Computed values

* YAl3N4 (Cm, No. 8), Si_Y center, chemically ordered alloy: DD-RSH-CAM Si–N nearest-neighbour bond length for charge +1 1.75 angstrom, magnitude of the Si displacement from its lattice site for defect charge +1 0.03 angstrom
* h-BN, Si_i center: DD-RSH-CAM Si–N nearest-neighbour bond length for charge +4 1.75 angstrom, Si–N nearest-neighbour bond length for charge +2 1.96 angstrom, Si–B nearest-neighbour bond length for charge +1 2.14 angstrom, Si–N nearest-neighbour bond length for charge 0 1.96 angstrom, Si–N nearest-neighbour bond length for charge -1 1.95 angstrom, Si–B nearest-neighbour bond length for charge -2 1.96 angstrom